Computed values

Task: estimate the HSE06 result for rhombohedral CrMn3S6 [R-3, No. 148].
Answer: magnetic moment per atom 0.90 Bohr magnetons per atom

Task: estimate the HSE06 result for Y2Ga4ScAlN8 [Amm2] (-3% uniaxial strain along [001]).
Answer: average volume per atom 13.0 Å³/atom

Q: What does r2SCAN give for rhombohedral Hf3Te2Se [R32, No. 155] (remark: without LO-TO splitting)?
A: The highest phonon wavenumber at q = 0 (without LO–TO splitting) is 198 cm-1.

Q: What does LDA give for TiAl2 [Cmmm]?
A: The near-Fermi-level density of states (DOS, window half-width ≈ 0.2 eV) is 0.442 states/eV per atom.